First-principles data

We ran DFT-r2SCAN on AgEu₂Si₃ (Fddd, orthorhombic) and found that its absorption of a small sphere in water (400 to 700 nm) is 12 μm²/μm³ and its absorption of a small sphere in water (700 to 1350 nm) is 6.6 μm²/μm³.

We ran DFT-r2SCAN on AgScSb₂ (P4/nmm, tetragonal) and found that its permittivity at 633 nm (ε1) is 0.43 and its permittivity at 633 nm (ε2) is 20.